Simulation summary

r2SCAN meta-GGA gives glide on (111) with slip vector 1/2[1-10] in CaF2 (Fm-3m) (narrowly spaced planes, interplanar spacing 0.79 Å) (remark: not checked against measurements; the crystal is soft or unstable, so it depends on the cell's height) a unstable stacking fault energy (relaxed only along the normal) of 2424 mJ/m², a fraction of the slip at the energy's maximum (relaxed only along the normal) of 0.5 and a greatest restoring stress (relaxed only along the normal) of 23.30 GPa.